Calculated properties

According to r2SCAN, Ti2MoSi6 (space group C222) has a shear modulus G of 147 GPa and a Young's modulus of elasticity of 342 GPa.
At the r²SCAN+rVV10 level, CsCl-type RbBr shows a shear modulus G of 12 GPa and a Young's modulus of elasticity of 30 GPa. Experimentally, RbBr (Fm-3m) has a shear modulus of 6.5 GPa (polycrystal, 298 K) and a Young's modulus of 17 GPa (polycrystal, 298 K).